The (110) facet of TaRu₂In (#123) (9.0 Å thick) was studied in LDA (remark: doubtful: it includes the strain energy of another functional's geometry), where its surface energy equals 2.3 J m-2.

ZrMn₂P₂ (#139) was studied in MACE-MPA-0 (machine-learned potential) (remark: doubtful: it relaxed to a cell whose proportions differ from the given one's by over 8%), where its bulk modulus K equals 158 GPa.

The (001) surface of Ba2HfO4 (I4/mmm) (20.0 Å film) was studied in r2SCAN (remark: doubtful: the cell, or its vacuum, may be too small for this result), where its electron affinity χ equals 0.6 eV.

Ta substituting for Co in hcp Co (P63/mmc) (1 in 36) was studied in r2SCAN, where its mean density of states in a window of roughly ±0.4 eV centred on EF equals 0.824 states/eV per atom, its spin polarization near the Fermi level equals -65.99 %, its M_tot per cell equals 57.19 Bohr magnetons and its largest local magnetic moment (spin contribution) equals 1.798 Bohr magnetons.